Q: What does DFT (r2SCAN) give for the Cl-decorated Ge dangling-bond defect (two Ge-Ge back bonds, one Ge-O back bond) close to the Ge(001)-GeO2 interface (0.8 Å into the Ge from interface 1) (remark: one site in one model; shallow levels aren't counted; a lower structure may be missing)?
A: The Fermi-level-independent charge state within the band gap of Ge is 0.00 e.